First-principles data

formula & space group & method & result \\
\hline
Ba2V4Te3O18 & C2/c & r²SCAN & hole effective mass at 6° from the a axis 6.0 m₀; effective hole mass along a direction tilted 6° from the normal to the a–b plane 9.9 m₀; m$_h$* (∥ b) 21 m₀ \\
AcSAt & #166 & r²SCAN+rVV10 & in-plane (ab) hole effective mass 1.4 m₀; c-axis hole effective mass 0.55 m₀ \\